Compound	Symmetry	Theory	Remark	E − E(R-3m) [meV/atom]
Mg3O4Zn	P4/mmm	SevenNet-l3i5+D3(BJ) (machine-learned potential)	-	-1.96
CdCl2	P-3m1	TPSS	doubtful: it includes the strain energy of another functional's geometry	2.01
HfSnO4	P21/c	PBE	-	-111.3
HfO4Zr	Cmmm	SevenNet-0 (machine-learned potential)	-	-41.85
GaInN2	Pna21	GFN1-xTB (tight binding)	-	-259.9
AgCoO2	P4/mmm	LAK	not the ground state; doubtful: it includes the strain energy of another functional's geometry	432.4
2H-S2W	-	rev-vdW-DF2	-	-284.7
Cl2Mg	Pmma	PET-OMat-S+D3(BJ) (machine-learned potential)	-	142.8